HSE06 on r2SCAN geometries gives an O atom (bonded to 1 Ga and 3 Zn; 3.88 Å from the defect) at interstitial H (charge +1; as a hydroxyl; nearest metals Ga at 2.4 Å, In at 2.6 Å, Zn at 2.7 Å, Zn at 2.7 Å and Ga at 2.9 Å) in amorphous InGaZnO$_4$ generated with a cooling rate of 3 K/ps (remark: such values missed their lab check; a learned potential made the glass) an oxygen-17 quadrupolar coupling C_Q of -2.03 MHz.